First-principles data

* trigonal AlScYN₃ (P3m1, no. 156): LDA (remark: doubtful: the gap is so narrow that the bands may be inverted) hole mass (harmonic mean over directions) 0.424 m_e
* tetragonal Pd₃Ag₃Au₂ (P4mm, no. 99): PET-MAD-S 1.6 (machine-learned potential) lowest optical phonon at the zone centre (negative if imaginary) 71.13 cm⁻¹
* cubic SnK₂Cl₆ (Fm-3m, no. 225), +1.2% uniaxial strain parallel to [110]: LDA (remark: doubtful) hole mass (harmonic mean over directions) 1.117 m_e
* tetragonal NiSe (P4₂/mmc, no. 131), +1.5% uniaxial strain parallel to [001]: LDA+SOC mean Fermi velocity 1.898 10⁵ m/s
* orthorhombic Ca₂K₂Cl₅Br (Cmmm, no. 65): PBE0@PBE calculated smallest direct gap 6.505 eV
* monoclinic W₂Nb₂S₇Se (Pm, no. 6), -3.6% uniaxial strain parallel to [100]: PBE+D3(BJ) longest distance from Se to its first shell of neighbours 2.572 Å, mean transverse strain 0.652 %
* monoclinic TiZrHfSiO₈ (P2, no. 3), ε_biax = -2% in the (100) plane: LDA calculated smallest direct gap 2.643 eV
* monoclinic Ca₂Mg₄AsBi₃ (Cm, no. 8), -1.2% uniaxial strain parallel to [001]: GGA-PBE lattice constant a 17.20 Å, lattice constant b 4.704 Å, lattice constant c 8.019 Å, density 5.085 g/cm³, mean distance to the nearest neighbour 2.891 Å, shortest distance from As to its first shell of neighbours 2.700 Å
* Pd6GaAl (P4/mmm), at 1.5 GPa: PW91 calculated band gap 0.0 eV
* half-Heusler BiCoZr, ε_biax = +3% in the (110) plane: GLLB-SC (remark: doubtful) mean electron effective mass 1.30 electron masses
* KLaSn2O6 (Amm2): SevenNet-0+D3(BJ) (machine-learned potential) lowest optical phonon at the zone centre (negative if imaginary) 32.28 cm⁻¹
* trigonal AlGaNAs (P3m1, no. 156), +1.2% uniaxial strain parallel to [11-20]: GGA-PBEsol calculated band gap 0.0 eV